Computed values

Crystal; System; Functional; Shortest Re–P bond length, q = +1 [Å]; Magnitude of the Re displacement from its lattice site for defect charge +1 [Å]; Shortest Re–P bond length, q = 0 [Å]; Magnitude of the Re displacement from its lattice site for defect charge 0 [Å]; Shortest Re–P bond length, q = -1 [Å]; Magnitude of the Re displacement from its lattice site for defect charge -1 [Å]
gallium phosphide; Re-for-Ga substitution (ReGa); DFT-r2SCAN; 2.31; 0.04; 2.30; 0.03; 2.28; 0.08